Crystal, Space group, System, Functional, Remark, Result
InGaN2, Cm, +3% uniaxial strain along [100], GLLB-SC, -, reciprocal of the direction-averaged inverse hole effective mass 0.226 m₀
NaH, Fm-3m, -, PBEsol, -, reciprocal of the direction-averaged inverse hole effective mass 1.393 m₀
tetragonal SrTi2GeO6, P4/mmm, at 2 GPa, PBEsol, doubtful, reciprocal of the direction-averaged inverse hole effective mass 1.262 m₀
rhombohedral MgBi2TiO6, R3, -1.6% biaxial strain in the (0001) plane, RPBE, doubtful, reciprocal of the direction-averaged inverse hole effective mass 2.393 m₀
rhombohedral Bi2Sb2Se3Te3, R3m, -2% uniaxial strain along [1-100], PBE+D3, doubtful: the gap is so narrow that the bands may be inverted, reciprocal of the direction-averaged inverse hole effective mass 0.202 m₀
monoclinic scandium tantalate (ScTaO4), P21, +3% biaxial strain in the (100) plane, LDA, -, reciprocal of the direction-averaged inverse hole effective mass 1.027 m₀; strain energy 24.00 meV/atom; average in-plane stress (tensile positive) 11.69 GPa
tetragonal Hf3TiO8, I-42m, -2.4% uniaxial strain along [110], r2SCAN, -, reciprocal of the direction-averaged inverse hole effective mass 1.714 m₀; strain energy -0.404 meV/atom; tension-positive uniaxial stress -0.392 GPa
orthorhombic KLaHfTiO6, Pmm2, -1.2% biaxial strain in the (100) plane, PBEsol, doubtful, reciprocal of the direction-averaged inverse hole effective mass 2.125 m₀; strain energy 4.204 meV/atom
rhombohedral Pb2HfTiO6, R3m, +0.5% biaxial strain in the (11-20) plane, PBEsol, doubtful, reciprocal of the direction-averaged inverse hole effective mass 0.601 m₀
W2Mo2S7Se, P3m1, -1% biaxial strain in the (0001) plane, LDA, -, reciprocal of the direction-averaged inverse hole effective mass 0.937 m₀
monoclinic Pb2Sn2SeSTe2, Pm, +1% biaxial strain in the (001) plane, PBE, doubtful: the gap is so narrow that the bands may be inverted, reciprocal of the direction-averaged inverse hole effective mass 0.115 m₀
LiInSe2, Pna21, -2% biaxial strain in the (010) plane, PBEsol, -, reciprocal of the direction-averaged inverse hole effective mass 0.467 m₀; strain energy 3.427 meV/atom; average in-plane stress (tensile positive) -0.979 GPa